Computed values

[GGA-PBEsol] NbTaC2 (space group P-6m2), +1% uniaxial strain along [11-20] (remark: doubtful): ΔE vs. the undeformed cell = -0.688 meV atom⁻¹
[PET-OMat-S+D3(BJ) (machine-learned potential)] ScCl3 (space group R-3), +3% biaxial strain in the (0001) plane: ΔE vs. the undeformed cell = 8.179 meV atom⁻¹, average of the two in-plane principal stresses (tension taken as positive) = 1.615 GPa
[MACE-MPA-0 (machine-learned potential)] NiPdFe2 (space group P4/mmm), +3% biaxial strain in the (001) plane: ΔE vs. the undeformed cell = 12.72 meV atom⁻¹, average of the two in-plane principal stresses (tension taken as positive) = 5.111 GPa
[GGA-PBE] MgCd2O3 (space group P-3m1), -1% biaxial strain in the (0001) plane: ΔE vs. the undeformed cell = 1.925 meV atom⁻¹, average of the two in-plane principal stresses (tension taken as positive) = -2.338 GPa